transition-state theory on r2SCAN+rVV10 gives the reaction Si-H* + RuO4 → Si-(RuO4·H)* on alpha-cristobalite SiO2(101) with 4.9 surface Si-H sites/nm² (surface cell area 1.63 nm², p = 10 Pa) (remark: this method missed its lab check on sticking probabilities; a lower, reacted state exists) a log10(r_net / s⁻¹) per site at 150 °C, competing reactions neglected of -0.8, a log10(r_net / s⁻¹) per site at 250 °C, competing reactions neglected of -0.5, a log10(r_net / s⁻¹) per site at 350 °C, competing reactions neglected of -0.2 and a log10(r_net / s⁻¹) per site at 450 °C, competing reactions neglected of 0.0.
transition-state theory on rev-vdW-DF2//r2SCAN+rVV10 predicts that the reaction GaCl3 → GaCl2* + Cl* at a full inhibitor layer of aniline (bound by aniline + OH* → C6H6N* + H2O; 4.2 per nm²), less one molecule per cell, on amorphous HfO2 with 6.7 OH/nm² (surface cell area 1.19 nm², p = 10 Pa) (remark: not checked against measurements; in the adsorbed product the ligand only bridges to the surface; one patch of a glass that a learned potential made; the product can fall back, so it assumes a further step that takes 1 s; with estimated vibrations) has a log10(r_net / s⁻¹) per site at 150 °C, competing reactions neglected of -8.3, a log10(r_net / s⁻¹) per site at 250 °C, competing reactions neglected of -9.4 and a log10(r_net / s⁻¹) per site at 350 °C, competing reactions neglected of -10.0.